{"compound": "Cu₂FeAlO₅", "space_group": "No. 2", "method": "r2SCAN+U", "E_form [eV/atom]": -1.74}
{"compound": "K₄Cr₄Te₇Se", "space_group": "No. 160", "method": "r2SCAN+rVV10", "E_form [eV/atom]": -0.84}